Calculated properties

With HISS, we obtain for O vacancy in amorphous In–Ge–O with a cation ratio In:Ge of 5:1 (site-averaged, E_F at the CBM, relative to ½O₂) (remark: a learned potential made the glass; not checked against measurements; some of its traps are shallow in r2SCAN, and may ionise in a larger cell; at some sites another trap is over 1 eV lower) an energy required to form the defect in charge state 0 of 3.50 eV.